[PBEsol] BaCaCdO3 in Cmcm: me* = 0.46 m_e
[SCAN+rVV10] strontium aluminum niobate (Sr₂AlNbO₆) in P4/mmm: me* = 0.43 m_e
[r²SCAN+rVV10] HfSn₂SSe₅ in P3m1: me* = 0.42 m_e
[PBEsol] Pb₃CdSTe₃ in Amm2: me* = 0.15 m_e
[r2SCAN] GaAl₄As₃Sb₂ in R3m: me* = 0.12 m_e
[r2SCAN] Rb2Cs2HgP2 in R-3m: me* = 0.30 m_e
[LDA] CdZnSi₂Sb₃P in P1: me* = 0.19 m_e
[AM05] H8PNF2 in F-43m: me* = 0.77 m_e
[HSE06+D3(BJ)] ZrHf2SSe5 in P3m1: me* = 0.45 m_e
[LDA] PNO₂F₆ in C2/m (remark: doubtful): me* = 8.59 m_e
[r2SCAN] MgZn₄Te₄Se in I4̄: me* = 0.13 m_e
[r2SCAN] Zr₂Pt₂GeSi in R3m: me* = 1.13 m_e